r²SCAN+rVV10 shifted to the HSE06 gap predicts that CsLiUS₃ (Cmcm, No. 63) has a refractive index at 589 nm (along a) of 2.27, a refractive index at 589 nm (along b) of 2.05 and a refractive index at 589 nm (along c) of 2.29.
r²SCAN+rVV10 shifted to the HSE06 gap gives BiCu2AlSe4 (I-42m) a refractive index at 589 nm (across c) of 3.72 and a refractive index at 589 nm (along c) of 3.23.